DFT results

rutile TiO2 (P42/mnm), Nb on Ti's site by DD-RSH-CAM (remark: a further charge may be stable; this method missed its lab check) => max. stable charge state q 1 e, lowest stable charge state 0.00 e